[r²SCAN+rVV10] initially clean NiO(100) with 5.8 nm⁻² of O replaced, each by 2 Cl, 1.38 nm² surface cell (remark: a rebuilt layer, which a real surface needn't reach; from a provisional projection): mean ICOHP per Cl-Ni bond, added Cl with 3 Ni neighbors = -1.46 eV, mean Cl-Ni bond order (ICOBI) for added Cl bonded to 3 Ni = 0.24